{"compound": "Ge", "space_group": "Fd-3m, no. 227", "system": "substitutional Pb on the Ge site at the 30° Shockley partial dislocation, Burgers vector 1/6⟨112⟩, line along ⟨110⟩, glide plane (111), core structure: glide set, with its core atoms paired along the line, one defect per 16.1 Å of line", "method": "HSE06 on r2SCAN geometries", "remark": "the same calculation in r2SCAN missed its lab check in Si; an electronic state is unsure", "binding energy to the dislocation in charge state 0 (positive = attractive) [eV]": 0.33}
{"compound": "amorphous In-Zn oxide (In:Zn = 1:2)", "system": "O atom (bonded to 1 In and 3 Zn; 3.30 Å from the defect) at an O vacancy (charge +2; the missing O was bonded to 2 In and 2 Zn; nearest metals Zn at 1.9 Å, In at 1.9 Å, Zn at 2.0 Å, In at 2.5 Å and Zn at 3.0 Å)", "method": "DFT-r2SCAN", "remark": "not checked against measurements; a learned potential made the glass; without the cell's charged background, about 0.2 eV higher per unit of positive charge; with the core hole its sign may differ", "O 1s binding energy shift without final-state effects, relative to the O average in the defect-free film [eV]": 0.31, "initial-state oxygen 1s core-electron binding energy minus that of the same atom without the defect [eV]": -0.02}
{"compound": "β-Si3N4(0001) with 6.0 OH and 6.0 NH per nm²", "system": "surface O atom (bonded to Si, and to B of the adsorbate; accepting 2 H bonds from N; 0.1 Å below the adsorbate-free surface's top heavy atom) beside intact adsorbed BCl3, coverage 0.67 per nm²", "method": "r2SCAN ΔSCF on r2SCAN+rVV10 geometries", "remark": "its lab check passed, but had no case like this; the surface is metastable, as it has a lower form; a bond of the surface opens", "O 1s core-level binding energy (CLBE, from the surface's pre-adsorption vacuum level, aligned to one measured peak) [eV]": 537.27}
{"compound": "fluorinated α-Al2O3(0001), with 15.3 F per nm²", "system": "ligand transfer F* + AlCl2(CH3) → Cl* + AlFCl(CH3), which hands Cl to a top Al atom (originally bonded to 3 O and 3 F), 1.37 nm² cell", "method": "ωB97M-V//r2SCAN+rVV10", "remark": "r2SCAN+rVV10 missed its lab check on barriers; a surface atom is also pulled from its site; the product has a lower form", "overall barrier including desorption (largest rise from any state to a later one) [eV]": 2.93}
{"compound": "gas-phase dissociation MoCp(NO) → MoCp + NO", "method": "CCSD(T)//ωB97X-D3(BJ)", "remark": "not checked against measurements; a large triples correction; a ground state's spin is unsure", "BDE(0 K) [eV]": 3.57}
{"compound": "GaN", "system": "B–Fe defect pair (B(Ga)–Fe(Ga)), charge 0, C1 symmetry, local vibrational mode: the highest of 7", "method": "DFT-r2SCAN", "remark": "may lie within the host's longitudinal optical band", "vibrational frequency in the harmonic approximation [cm^-1]": 760, "ω_harm (defect B: ¹¹B → ¹⁰B) [cm^-1]": 775}
{"compound": "hydroxylated wurtzite ZnO(0001) surface with 5.6 OH per nm² in bridge sites", "system": "Ta atom (in Cl4Ta; bonded to 4 Cl, and to 2 O of the surface) of reacted TaCl5 (split into Cl4Ta (on O and Zn) and Cl (on Zn)), adsorption density 0.92 nm⁻²", "method": "r2SCAN on r2SCAN+rVV10 geometries", "remark": "the slab has an unscreened polarization field; other products may be lower", "atoms-in-molecules (AIM) charge on Ta in the ground state [e]": 2.67}
{"compound": "OH adsorbed on AlN(0001), with OH on three in four of the top Al atoms and H2O on the rest", "system": "coverage 1.00 per nm², reacted: OH2 (with H from the surface, unbound)", "method": "rev-vdW-DF2//r2SCAN+rVV10", "remark": "not checked against measurements; the slab has an unscreened polarization field; the surface is metastable, as it has a lower form", "E_ads for reactive adsorption from the gas phase (negative if exothermic) [eV]": -1.07}
{"compound": "reaction Si2Cl6* → 2 SiCl3* on Si-terminated PtSi(011) (axes b < a < c) precovered with 3.8 CH2CHCH2 per nm²", "system": "simulation cell of 1.58 nm² in the surface plane", "method": "harmonic transition-state theory on r2SCAN+rVV10//rev-vdW-DF2", "remark": "the same calculation in rev-vdW-DF2 missed its lab check on clean surfaces' barriers; the barrier may be too low, as DFT didn't follow the whole path; DFT didn't follow the whole path; may be too fast, as any rise to the separated fragments isn't counted", "base-10 logarithm of the forward reaction rate constant in s⁻¹ at 200 °C": -3.0, "base-10 logarithm of the forward reaction rate constant in s⁻¹ at 300 °C": -0.2, "base-10 logarithm of the forward reaction rate constant in s⁻¹ at 400 °C": 1.7, "log₁₀ of the reaction probability per gas-surface collision at 300 °C, without blocking by the layer": -11.9}
{"compound": "hydroxylated (0001) surface of hexagonal La2O3 with 10.0 OH groups per nm²", "system": "surface O atom (bonded to 2 La, and to Ti of the adsorbate; 0.1 Å below the adsorbate-free surface's top heavy atom) beside the adsorbed product of the step O-Ti(NMe2)3* + H2O → O-Ti(NMe2)2(OH)* + HNMe2 (earlier: Ti(NMe2)4 binds at O-H and loses NMe2 as HNMe2), adsorption density 0.83 nm⁻²", "method": "HSE06 ΔSCF on r2SCAN+rVV10 geometries", "remark": "its lab check passed, but had no case like this; one of several forms of this termination; the surface is metastable, as it has a lower form; the substrate's O line converged slowly; the product may have lower forms; a little less sure, as it converged slowly", "binding energy offset of the oxygen 1s photoemission peak from the substrate's own peak [eV]": 1.06}
{"compound": "a-Ga-Zn-O (cation ratio Ga:Zn = 1:2)", "system": "O atom (bonded to 4 Zn; 3.73 Å from the defect) at an O vacancy holding two H (charge +2; as one H on metal and a hydroxyl; the missing O was bonded to 1 Ga and 3 Zn; nearest metals Ga at 1.7 Å, Zn at 2.3 Å, Zn at 2.8 Å, Zn at 3.0 Å and Zn at 3.4 Å)", "method": "DFT-r2SCAN", "remark": "such values missed their lab check; a learned potential made the glass", "¹⁷O quadrupolar coupling constant C_Q [MHz]": 3.85, "electric field gradient asymmetry parameter": 0.12}
{"compound": "oxygen vacancy near the interface of germanium (001) with GeO2", "system": "1.9 Å into the amorphous GeO2 from interface 1, total charge 0, reaction: Ge-Ge + H2O → Ge-OH + H-Ge", "method": "r2SCAN+rVV10", "remark": "one path at one site in one model; may include a change elsewhere in the stack; not checked against measurements", "energy of the initial state with respect to the neutral site plus free H2O [eV]": -0.58, "relative energy of the transition state (zero: separated neutral site and H2O gas molecule) [eV]": 1.07}
{"compound": "WC", "space_group": "P-6m2", "system": "WC-type structure, in shear on (0001) along [2-1-10], other stresses relaxed", "method": "RPBE", "remark": "the same calculation in r2SCAN missed its lab check; in r2SCAN an instability sets in before the peak", "ideal shear strength τ_max (first peak of true stress vs. strain) [GPa]": 41.5}
{"compound": "carbon on the oxygen site with added hydrogen near the interface of a-Al2O3 on a-In3GaZn2O8", "system": "within non-crystalline In3GaZn2O8, 5.3 Å from interface no. 1", "method": "TASK", "remark": "one site in one model; one charge is only metastable; the passivant doesn't stay bonded at the defect; includes a wider rearrangement of the stack; an unsure charge correction; its depth differs with its charge; the same calculation in HSE06 missed its lab check", "+5/+4 trap level above the valence band edge of amorphous In3GaZn2O8 [eV]": 5.98}
{"compound": "polar orthorhombic HfO2", "space_group": "Pca21, no. 29", "system": "Al–F defect pair (Al(Hf)–F(O)), charge -1, spin 1/2, on the O site with 3 Hf at a mean 2.10 Å, about C1 symmetry, nucleus: O with 4 Hf at 2.10 to 2.27 Å, 2.27 Å from the atom with the most spin", "method": "r2SCAN on HSE06 geometries", "remark": "this charge is never the stable one; the electron may be partly the host's own", "¹⁷O CQ [MHz]": 1.09, "net unpaired spin inside the atomic Voronoi polyhedron [electrons]": 0.090}
{"compound": "p(2×2)-O/Ir(111) (0.25 ML, fcc hollow)", "system": "C atom (bonded to 3 H and C) of intact adsorbed HNEtMe, adsorption density 0.98 nm⁻²", "method": "r2SCAN on r2SCAN+rVV10 geometries", "atoms-in-molecules (AIM) charge on C in the ground state [e]": 0.07}
{"compound": "2H-WS2", "system": "C–vacancy defect pair (C(S)–V(S)), 2H polytype, at the measured lattice, charge 0, C3v symmetry, local vibrational mode: the 2nd highest of 2", "method": "DFT-r2SCAN", "vibrational frequency in the harmonic approximation [cm^-1]": 556, "harmonic vibrational wavenumber after ¹²C → ¹³C isotopic substitution of the defect's C [cm^-1]": 537}
{"compound": "reaction ZrF2* → ZrF* + F* on Si-terminated ZrSi2(021) (axes c < a < b)", "method": "optB88-vdW//rev-vdW-DF2", "remark": "this method puts whole depositions too far uphill", "reaction energy relative to isolated adsorbed species, without coadsorbate interactions [eV]": 0.26}
{"compound": "splitting of CCHCHCCHC* into CCHCHC* + CHC* on the mixed aluminum/ruthenium-terminated RuAl(110) surface", "method": "optB88-vdW//rev-vdW-DF2", "remark": "the same calculation in rev-vdW-DF2 missed its lab check", "barrier height from the adsorbed reactant to the transition state [eV]": 1.12}
{"compound": "silicon (111) surface terminated with one OH group per outermost atom", "system": "band of the Si-O stretch of OH bonded to Si (mixed with the bend of OH bonded to Si; motion of the slab's own bonds; 5 modes per cell) at the reacting site after the step O-H* + HfCl4 → O-HfCl3* + HCl, lateral cell size 1.2 nm²", "method": "DFT-PBEsol", "remark": "not checked against measurements; an idealized termination; the product may have lower forms", "infrared intensity I⊥ (per cell, field perpendicular to the surface plane) [km/mol]": 120}
{"compound": "ZrHfO4", "space_group": "Pc, no. 7", "system": "C–Mg defect pair (C(O)–Mg(Hf)), polar orthorhombic phase, Hf and Zr in alternate (001) planes, charge +1, spin 1/2, on the O site with 2 Hf and 1 Zr at a mean 2.11 Å, about C1 symmetry, nucleus: Hf with 6 O at 2.10 to 2.27 Å and 1 C at 2.26 Å, 2.26 Å from the atom with the most spin", "method": "DFT-HSE06", "remark": "this charge is never the stable one; the isotropic part lacks core polarization", "A_iso(¹⁷⁷Hf) [MHz]": -11.5, "axial part (A∥ − A_iso)/2 of the ¹⁷⁷Hf hyperfine tensor [MHz]": 4.14}
{"compound": "transition state 3 in the aqueous-phase Si–Ge scission of the SiGe model cluster Si(OH)3-Ge(SiH3)3 by HF", "system": "3 further explicit waters, etchant at 1 mol/L, associative path; at this point: H transfer", "method": "ωB97M-V/SMD//B3LYP-D4", "intrinsic atomic orbital partial charge on the central silicon atom [e]": 2.00, "IAO charge on the leaving Ge [e]": -0.47}
{"compound": "Al vacancy near the interface of SiO2 deposited on the polar faces of Al0.25Ga0.75N", "system": "3.9 Å inside Al0.25Ga0.75N from its N-polar (000-1) interface with SiO2 (interface 2), bonded to 4 N", "method": "DFT-HSE06", "remark": "one site in one model", "integrated spin density in charge state -1 [Bohr magnetons]": 2, "shortest distance between N atoms on opposite sides of the vacancy, charge state -1 [angstrom]": 3.55, "Hirshfeld spin population of the most spin-polarized atom, N, charge state -1 [Bohr magnetons]": 0.76}
{"compound": "ZnGaInO4", "system": "primary knock-on oxygen atom, layered, ordered Ga/Zn sites, lattice constants b < a < c, 2 Ga + 2 Zn neighbours, 182 atoms, T = 0 K, PKA direction [0.39 -1 -0.17], 62° from the nearest bond direction, impact parameter 0.5 Å on the O atom 4.2 Å along the path", "method": "r2SCAN molecular dynamics", "remark": "this method missed its lab check in oxides; may be off, as a trajectory didn't conserve energy well; may depend on the k-points and the cell's size; from the kinematics of one head-on collision with a free atom", "threshold H ion energy for any lasting displacement damage [eV]": 61.4, "threshold He ion energy for any lasting displacement damage [eV]": 21.4, "threshold B ion energy for any lasting displacement damage [eV]": 14.2, "threshold F ion energy for any lasting displacement damage [eV]": 13.8, "threshold Ar ion energy for any lasting displacement damage [eV]": 16.8, "threshold As ion energy for any lasting displacement damage [eV]": 23.6}